First-principles data

LaPd3Rh4O12 (Im-3) / r2SCAN meta-GGA / per-atom electron population of the occupied Rh(4d) states: 7.1 / occupied Rh 4d band centre relative to E_F: -2.97 eV / per-atom electron population of the occupied O(2p) states: 4.8 / occupied O 2p band centre relative to E_F: -4.33 eV
ZnGa8Al5 (I-4) / r2SCAN meta-GGA / per-atom electron population of the occupied Al(3p) states: 1.9 / occupied Al 3p band centre relative to E_F: -4.58 eV
Ag5Au2Sn (Pbam) / r2SCAN meta-GGA / per-atom electron population of the occupied Sn(5p) states: 3.1 / occupied Sn 5p band centre relative to E_F: -3.75 eV
CsK2Ho(PO4)2 (P-3m1) / r2SCAN meta-GGA / per-atom electron population of the occupied P(3p) states: 1.1 / band center ε_3p − E_VBM of occupied P states: -4.72 eV / per-atom electron population of the occupied O(2p) states: 5.1 / band center ε_2p − E_VBM of occupied O states: -2.41 eV